Simulation summary

2×1-reconstructed silicon (100) surface with each dimer capped by one NH2 and one H, every NH2 at the same end along the row, reaction N-H* + Zr(NMe2)4 → N-Zr(NMe2)3* + HNMe2 (first ligand exchange), simulation cell of area 1.18 nm²; r²SCAN+rVV10 (remark: not checked against measurements); adsorption energy before reaction (negative if bound) -0.99 eV; reaction energy (from the separated reactants to the separated products) -0.56 eV; reaction energy (from the separated reactants to the separated products, at the best site found) -0.79 eV; reaction energy (from the separated reactants to the adsorbed products, before desorption) -1.27 eV; desorption energy of the gaseous product 0.71 eV
amorphous SiO2 with 4.1 OH per nm², etch step (*O)3SiF + COF2(g) → (*O)2SiF2 + *OCOF (COF2 breaking the Si-O back bond), at the Si that starts bonded to F at 1.58, O at 1.60, O at 1.61 and O at 1.63 Å, whose 1.63 Å bond breaks, 1.45 nm² cell; RPBE//r²SCAN+rVV10 (remark: not checked against measurements; one patch of a glass that a learned potential made; one site of one small amorphous model; the reference surface relaxed to a lower form; the surface is metastable, as it has a lower form); adsorption energy before reaction (negative if bound) 0.20 eV; reaction energy (from the separated reactants to the product) -1.19 eV
β-Si3N4(0001) with NH2 at 6.0 × 10¹⁴ cm⁻² and NH at 6.0 × 10¹⁴ cm⁻², reaction N-H* + SiH3(NMe2) → N-SiH3* + HNMe2 (first ligand exchange), simulation cell of area 1.50 nm²; rev-vdW-DF2//r²SCAN+rVV10 (remark: not checked against measurements); adsorption energy before reaction (negative if bound) -0.35 eV; reaction energy (from the separated reactants to the separated products) -0.29 eV; reaction energy (from the separated reactants to the adsorbed products, before desorption) -0.52 eV; desorption energy of the gaseous product 0.23 eV
H-covered Si(001)-2×1, reaction SiCl2(g) + H* → SiHCl2* (insertion in a surface bond) at a surface Ge atom next to Ge, surface supercell of 2.36 nm²; rev-vdW-DF2//r²SCAN+rVV10 (remark: not checked against measurements); adsorption energy before reaction (negative if bound) -0.58 eV; reaction energy (from the separated reactants to the product) -1.88 eV